DFT results

α-cristobalite-type SiO2(101) with a surface fluorine concentration of 4.9 × 10¹⁸ atoms m⁻², C atom (bonded to H and 2 C; one of 3 alike) of intact adsorbed pyridine, coverage = 0.61/nm2 by HSE06 ΔSCF on r2SCAN+rVV10 geometries (remark: not checked against measurements) → core-level C 1s binding-energy shift (relative to C bonded to H and 2 C in gaseous pyridine, 1.39 and 1.39 Å from its heavy neighbours) 1.00 eV